{"compound": "Al(111) (clean surface)", "system": "ordered monolayer of the phosphonic acid C18H39O3P (R-PO(OH)2 → RPO3* + H2, R = octadecyl), 3.63 molecules/nm², 1 per cell", "method": "r²SCAN+rVV10 on rev-vdW-DF2 geometries", "remark": "not checked against measurements; a thicker slab binds a little more weakly", "ΔE_rxn per molecule (vs uncoated surface + gas, negative if favourable) [eV]": -4.72}
{"compound": "the reaction Al(CH3CH(CH2)CH3)3Cl* + RuCl(CO)3* → Al(CH3CH(CH2)CH3)2Cl* + Ru(CH3CH(CH2)CH3)Cl(CO)3* on Al/Ru-terminated RuAl(110)", "method": "harmonic transition-state theory on rev-vdW-DF2", "remark": "this method missed its lab check on barriers; a much lower path may exist", "common logarithm of the rate constant of the forward reaction in s⁻¹ per site, at 200 °C and unit coverages": -7.8, "common logarithm of the rate constant of the forward reaction in s⁻¹ per site, at 300 °C and unit coverages": -3.9, "common logarithm of the rate constant of the forward reaction in s⁻¹ per site, at 400 °C and unit coverages": -1.2}
{"compound": "zinc-blende aluminum phosphide", "system": "Pd_i", "method": "DD-RSH-CAM", "remark": "a lower state may be missing; a charge may not be stable; this method missed its lab check on levels", "zero-phonon transition energy for electron capture by the q = +1 defect [eV]": 2.20, "reorganisation energy λ for electron capture by a centre of charge +1 [eV]": 0.22, "mean phonon energy ħω for electron capture at q = +1 [meV]": 44, "Huang–Rhys factor (lower bound) for electron capture in the +1 charge state": 4.9, "classical barrier height Eb for radiationless electron capture at defect charge +1 [eV]": 4.56, "free-to-bound emission peak (radiative electron capture, initial q = +1) [eV]": 1.99}
{"compound": "magnesium oxide", "space_group": "Fm-3m", "system": "C_O, total magnetization (μB): 1 for q = +5, 0 for q = +4", "method": "HSE06", "remark": "it has rearranged away from the named sites; one charge is never the lowest (negative U); an unsure charge correction", "charge-state transition level (+5/+4) referenced to the VBM [eV]": 0.04, "charge-state transition level (+5/+4) under the CBM [eV]": 6.50}
{"compound": "elementary step Ru(acac)2(CO)2* → Ru(CH3C(O)CHC(CH2)O)(acac)(CO)2* + H* on Ru(0001) with 7.5 O nm⁻² preadsorbed", "system": "1.59 nm² cell, acac: acetylacetonate", "method": "harmonic transition-state theory on RPBE//rev-vdW-DF2", "remark": "may be too fast, as any rise to the separated fragments isn't counted; the reactant is unbound in this method, so this means little", "log10 k_fwd (s⁻¹) at 200 °C": 11.5, "log10 k_fwd (s⁻¹) at 300 °C": 11.7, "log10 k_fwd (s⁻¹) at 400 °C": 11.9}
{"compound": "a-Al2O3 with F coverage of 7.2 nm⁻²", "system": "surface F atom (bonded to 2 Al; level with the adsorbate-free surface's top heavy atom) beside reacted SiHCl3 (split into Cl2HSi (on O) and Cl (on Al)), surface coverage 0.90 nm⁻²", "method": "r²SCAN on r²SCAN+rVV10 geometries", "remark": "one small patch, and a learned potential made the glass; the surface is metastable, as it has a lower form; other products may be lower", "atoms-in-molecules (AIM) charge on F in the ground state [e]": -0.87, "Bader charge on core-ionised F, counting the hole's positive charge [e]": -0.04}
{"compound": "α-quartz SiO2", "space_group": "P3221", "system": "S on O's site next to Sn on Si's site, net spin 0 μB at charge 0 and 1 μB at charge -1", "method": "HISS", "generalised configuration coordinate offset ΔQ between the 0 and -1 charge states [amu^½ Å]": 6.53, "max. atomic displacement, 0/-1 [Å]": 0.79}
{"compound": "bond scission in SiHCl3* yielding SiHCl2* + Cl* on Si-terminated Mo3Si(110) after adsorption of an additional 8.9 Si atoms nm⁻²", "system": "surface cell area 1.35 nm²", "method": "harmonic transition-state theory on optB88-vdW//rev-vdW-DF2", "remark": "the same calculation in rev-vdW-DF2 missed its lab check on clean surfaces' barriers", "log10 k_fwd (s⁻¹) at 200 °C": 4.2, "log10 k_fwd (s⁻¹) at 300 °C": 5.6, "log10 k_fwd (s⁻¹) at 400 °C": 6.5, "log10 of the reverse reaction rate per site in s⁻¹ at unit coverages and 300 °C": -1.1, "log10 of the reactive sticking coefficient at 300 °C": -5.5}
{"compound": "free-standing SnO2(100) thin film (rutile, P42/mnm, 6 cation layers)", "system": "2×1 supercell, on each face 1 × (3 O → 2 N) per 30 Å²", "method": "r²SCAN+rVV10", "remark": "not checked against measurements", "tensile surface stress along the 6.40 Å in-plane lattice vector (compression negative) [N/m]": -0.21, "transverse surface stress (90° to the 6.40 Å cell axis, tensile > 0) [N/m]": -1.75, "absolute shear surface stress along the 6.40 Å lattice vector [N/m]": 0.00}
{"compound": "wurtzite gallium nitride", "system": "Mn_Ga–F_N, charge +2, spin 2, about Cs symmetry, nucleus: Ga with 4 N at 1.94 to 1.97 Å, 3.3 Å from the atom with the most spin", "method": "DD-PBE0 on HSE06 geometries", "nuclear quadrupole coupling constant (NQCC) of gallium-69 [MHz]": 6.70, "integrated spin magnetization in the atom's Voronoi volume [electrons]": 0.009}
{"compound": "gas-phase dissociative ionization e⁻ + CoCp(NCMe) → Co(NCMe) + Cp⁺ + 2 e⁻", "system": "NCMe: acetonitrile", "method": "ωB97M-V//ωB97X-D3(BJ)", "remark": "not checked against measurements; a ground state's spin is unsure; spin-contaminated", "0 K thermochemical limit for the reaction [eV]": 12.08}
{"compound": "ferroelectric orthorhombic hafnium oxide", "system": "O_i, total magnetization (μB): 0 for q = 0, 1 for q = -1", "method": "HISS + one-dimensional multiphonon theory with HSE06 coupling", "remark": "a lower electronic state was found; one charge is never the lowest (negative U); from an extrapolated curve; such values missed their lab check badly, and real capture can be far faster", "σn (direct multiphonon, 300 K, q = 0) [cm²]": 1.2e-16}
{"compound": "one bromine atom incorporated on the titanium sublattice of TiSi at 5.1 Å below the Si/Ti-terminated (210) face", "system": "lattice parameters b < c < a", "method": "BEEF-vdW on rescaled rev-vdW-DF2 geometries", "remark": "the same calculation in rev-vdW-DF2 missed its lab check on pure metals", "formation energy of substitutional Br on the Ti site relative to HBr(g) − 1/2 H2(g) and Ti(s) [eV]": 6.12}
{"compound": "amorphous In-Ga-Zn oxide (In:Ga:Zn = 3:2:1)", "system": "O atom (bonded to 2 In and 1 Ga; to 3 In and 1 Ga without the defect; 2.85 Å from the defect) at an O vacancy (charge +2; the missing O was bonded to 1 In, 1 Ga and 1 Zn; nearest metals In at 2.2 Å, Ga at 2.5 Å, Zn at 2.7 Å, Zn at 2.7 Å and In at 3.5 Å)", "method": "r2SCAN", "remark": "not checked against measurements; a learned potential made the glass; without the cell's charged background, about 0.2 eV higher per unit of positive charge; with the core hole its sign may differ", "initial-state oxygen 1s core-electron binding energy minus its mean value in the film without defects [eV]": 0.37, "O 1s binding energy shift in the initial-state approximation, relative to the same atom without the defect [eV]": 0.33}
{"compound": "W GB diffusion in bcc Mo (along the Σ3(112)[1-10] STGB)", "method": "r2SCAN", "remark": "this method missed its lab check", "segregation energy relative to the most stable site in bulk Mo (negative = favourable) [eV]": 0.01}
{"compound": "gas-phase ligand transfer Pt(acac)2 + BCl3 -> Pt(acac)Cl + BCl2OC(CH3)(CHC(CH3)(O))", "system": "acac: acetylacetonate", "method": "transition-state theory with Eckart tunneling on PW6B95-D3(BJ)//ωB97X-D3(BJ)", "remark": "not checked against measurements; the pair may be trapped as a complex", "log10 rate constant (cm3 molecule-1 s-1, 100 °C, high-P limit)": -19.7, "log10 rate constant (cm3 molecule-1 s-1, 200 °C, high-P limit)": -18.7, "log10 rate constant (cm3 molecule-1 s-1, 300 °C, high-P limit)": -18.0, "log10 rate constant (cm3 molecule-1 s-1, 400 °C, high-P limit)": -17.5}